LaNi5Ge2 (Immm), (110) surface, no spin by r2SCAN meta-GGA => WF 3.52 eV
Ca2MnTiO5 (Ima2) by r²SCAN+U => density ρ 3.82 g cm⁻³, energy relative to competing phases 35 meV atom⁻¹
ScV2O6 (Cm) by r²SCAN+U => magnetic moment 0.00 Bohr magnetons per atom
Al$_2$SeS (P3m1) by vdW-DF-cx => magnetic moment 0.00 Bohr magnetons per atom